Calculated properties

formula & space group & system & theory & remark & result \\
\hline
H-covered Ge(001)-2×1, strained by +1.5% in its plane & - & reaction H* + H* → H2(g) (recombinative desorption; both atoms leave one Ge atom) with both atoms from the first of two neighbouring top atoms that aren't dimerised (GeH-H and GeH-H), 2.64 nm² cell & rev-vdW-DF2//r2SCAN+rVV10 & r2SCAN+rVV10 missed its lab check on barriers & activation energy 1.50 eV; E$_{a}$,rev (from adsorbed products) 0.80 eV \\
gaseous SiH(NMe2) & - & name: (dimethylamido)hydridosilicon & ωB97M-V//ωB97X-D3(BJ) & not checked against measurements & vertical IE 8.46 eV; IE_ad 8.10 eV \\
WF$_{6}$ on the monoclinic HfO$_{2}$($\bar{1}$11) facet, hydroxylated with 2.3 terminal and 2.3 bridging OH per nm² and carrying 2.3 H$_{2}$O per nm² & - & undissociated, 0.76 molecules/nm² & HSE06-D3//r2SCAN+rVV10 & not checked against measurements; a bond of the surface opens & adsorption energy (negative if bound) -2.58 eV \\
β-Si$_{3}$N$_{4}$ & - & P$_{N}$, 3-coordinate N site, mean N–Si bond length 1.74 Å, spin-only moments 0 μB (charge 0) and 1 μB (charge -1) & HSE & one charge is never the lowest (negative U); such energies were too low in their lab check & Franck-Condon photoionization energy for electron release from charge -1 2.35 eV; vertical emission energy for radiative capture of a hole by the defect in charge state -1 3.42 eV \\
Ba$_{2}$ZrO$_{4}$ (Ruddlesden-Popper) & - & biaxially strained (001) film, ε = 0%, space group I4/mmm & HSE06 on r2SCAN+rVV10 geometries & not checked against measurements; functionals give different space groups & calculated band gap 4.64 eV \\
cubic In1 Sb1 & F$\bar{4}$3m & under uniaxial tension along [110], all other stress components relaxed & RPBE & the same calculation in r2SCAN missed its lab check & ideal strength in tension (first peak of the true stress vs. strain curve) 5.89 GPa \\
reaction Ir(Me-amd)(CO)2(g) → Ir(s) + 1/2 CH3CHNCH3(g) + 1/2 CH3NCCH2(g) + CH2NH(g) + 2 CO(g) & - & Me-amd: N,N'-dimethylacetamidinate & optB88-vdW//rev-vdW-DF2 & this method missed its lab check, putting depositions too far uphill & electronic energy change of the reaction, ΔE 3.09 eV; Gibbs free energy change at 200 °C for gaseous reactants and products each at 1 bar 0.71 eV; Gibbs free energy change at 300 °C for gaseous reactants and products each at 1 bar 0.27 eV; Gibbs free energy change at 400 °C for gaseous reactants and products each at 1 bar -0.16 eV \\
SrF2(111) & - & reaction Sr* + 2 F* + 2 Sn(acac)2(g) → Sr vacancy + Sr(acac)2(g) + 2 SnF(acac)(g) at a top Sr atom (originally bonded to 7 F), 1.29 nm² cell & ωB97M-V//r2SCAN+rVV10 & r2SCAN+rVV10 missed its lab check on which materials etch & ΔE$_{rxn}$ per atom removed (overall reaction) 5.42 eV \\
amorphous SiO$_{2}$ surface with Si-CH$_{3}$ species at an areal density of 4.1 nm⁻² & - & C atom (in CH3; bonded to 3 H, and to Si of the surface) of reacted InMe3 (split into C2H6In (on O) and CH3 (on Si)), adsorption density 0.69 nm⁻² & r2SCAN+rVV10 & one small patch, and a learned potential made the glass; other products may be lower & d(C–H) 1.09 Å; length of the C-Si bond to the substrate 1.84 Å; height along the surface normal, measured from the adsorbate-free slab's topmost heavy atom 0.2 Å \\
transition state for diffusion of O into the Ru/Si-terminated CsCl-type RuSi(110) surface & - & 1.4 × 10¹⁴ O atoms/cm², between the preferred subsurface site in the top 2.15 Å and the preferred site 2.15–4.3 Å deep & rev-vdW-DF2 & - & maximum displacement of the host atoms 0.77 Å; host deformation energy 2.63 eV \\
gas-phase dissociation MoO2Et⁺ → MoO2 + C2H5⁺ & - & - & ωB97M-V//ωB97X-D3(BJ) & not checked against measurements & D(0 K) 2.83 eV \\
ZrCl$_{4}$ adsorbed at the bare (10$\bar{1}$0) facet of AlN & - & undissociated, 1.08 molecules/nm² & ωB97M-V//r2SCAN+rVV10 & not checked against measurements & adsorption energy (negative if bound) -5.47 eV \\
amorphous InGaZnO4 (cooled at 3 K/ps) & - & O atom (bonded to 1 In, 1 Ga and 1 Zn; 2.97 Å from the defect) at an O vacancy (charge +2; the missing O was bonded to 2 In, 1 Ga and 1 Zn; nearest metals In at 2.3 Å, Zn at 2.4 Å, In at 2.4 Å, Ga at 2.7 Å and Zn at 3.2 Å) & r²SCAN & not checked against measurements; a learned potential made the glass; without the cell's charged background, about 0.2 eV higher per unit of positive charge; with the core hole its sign may differ & initial-state chemical shift of the O 1s binding energy from its mean in the defect-free film 0.16 eV; O 1s binding energy shift without final-state effects, relative to the same atom in the absence of the defect 0.38 eV \\
a 5-layer stack of MoS2 in AbA BcB CbC BaB AcA stacking & - & sites lettered from the bottom, anions in capitals & HSE06-D3(BJ) on r2SCAN+rVV10 geometries & not checked against measurements & electrostatic potential difference (vacuum above minus vacuum below) -153.6 mV; out-of-plane 2D polarisation (positive upwards) -1.360 pC/m \\
the aqueous cleavage of the Si-O bond of Si(OH)3-OB(OH)2 (a cluster model of borosilicate glass) by water (helped by H3PO4) & - & 3 further explicit waters, etchant at 1 mol/L, an alternative to the lowest path found, associative path & ωB97M-V/SMD//B3LYP-D4 & this method missed its lab check & ΔG‡ at 25 °C (maximum rise in G from the reactants or any prior minimum) 80.8 kJ/mol \\
gaseous GeH(NH2)3 & - & name: triaminogermane & binary-encounter-Bethe (BEB) theory on Hartree-Fock orbitals with an ωB97M-V threshold & not checked against measurements & total electron-impact ionization cross section at 70 eV 11.1 Å²; total electron-impact ionization cross section at 100 eV 10.8 Å²; total electron-impact ionization cross section at 200 eV 8.65 Å²; total electron-impact ionization cross section at 500 eV 5.08 Å²; total electron-impact ionization cross section at 1000 eV 3.08 Å² \\
the reaction CH2CH* + O* → CH2C* + OH* on Mo(321) & - & - & RPBE//rev-vdW-DF2 & - & transition-state energy relative to the separately adsorbed reactants 1.15 eV \\
the gas-phase reaction C6H5NH2 + Si(O)(OSiH3)2 → Si(OH)(OSiH3)2(NHC6H5) & - & second reactant: a molecular model of a silanone, which is an Si=O; surface modeled: silica & PW6B95-D3(BJ)//ωB97X-D3(BJ) & not checked against measurements & Δ‡H at 298 K (singlet PES, referenced to separated reactants) -86.8 kJ/mol \\
(111) surface of silicon with one F atop every top-layer Si atom & - & etch step (*Si)3Si• + NF3(g) → (*Si)3SiF + NF2(g) (the dangling bond taking F from NF3), cell area 1.15 nm² & rev-vdW-DF2//r2SCAN+rVV10 & r2SCAN+rVV10 missed its lab check on barriers; semilocal DFT tends to lower or remove radicals' barriers & energy barrier from the adsorbed state 0.03 eV; E$_{TS}$ relative to the separated reactants -0.12 eV; reverse activation barrier relative to the adsorbed products 2.92 eV; largest cumulative energy rise from any state to a later one on the reaction and desorption pathway 0.09 eV \\
zincite (ZnO) & - & Si$_{i}$ & r²SCAN & - & minimum Si–O interatomic distance in charge state +4 1.64 Å \\
the reaction CH3CN* → CH2CN* + H* on Ni(111) & - & - & rev-vdW-DF2 & - & d(C–H) at the transition state for the bond being cleaved 1.60 Å; modulus of the imaginary harmonic frequency of the transition structure on a rigid slab 1023 cm^-1; net adsorbate charge at the transition state from Bader analysis -0.71 e; ZPE(TS) − ZPE(reactant state) -0.17 eV \\
bilayer of α-In2Se3-type Ga2S3 (fourfold side down) in AbBcA CaAbC stacking & - & sites labeled bottom to top, uppercase for anions and lowercase for cations & rev-vdW-DF2 with spin-orbit coupling & not checked against measurements & VBM with respect to the top-side vacuum level (at 0.31 of the way from Γ to M) -6.959 eV; VBM weight on layer 1 from the bottom 0.00 %; VBM weight on layer 2 from the bottom 100 %; Γ-valley conduction band edge E$_{c}$ relative to the vacuum level on the upper side -6.639 eV; layer 1 contribution to the CBM (layers counted from the bottom) 97 %; layer 2 contribution to the CBM (layers counted from the bottom) 3 % \\
second intermediate in the aqueous cleavage of the Si-As bond of Si(OH)3-AsH2 (a cluster model of arsenic-doped silicon) by F⁻ & - & 3 further explicit waters, etchant at 1 mol/L, associative path; at this point: with the bond broken and a new group on the center & ωB97M-V/SMD//B3LYP-D4 & - & IAO charge on the central Si atom 1.99 e; intrinsic atomic orbital (IAO) charge of the departing arsenic -0.63 e; Si-F WBO (newly formed bond) 0.60 \\
a-Al$_{2}$O$_{3}$ functionalized with OH at 7.2 groups/nm² & - & surface Al atom (bonded to 5 O, and to N of the adsorbate; 1.9 Å below the adsorbate-free surface's top heavy atom) beside intact adsorbed tBuNH2, adsorption density 0.90 nm⁻² & PBEsol ΔSCF on r2SCAN+rVV10 geometries & one small patch, and a learned potential made the glass; the surface is metastable, as it has a lower form & Al 2p3/2 binding energy shift relative to the substrate peak 0.60 eV \\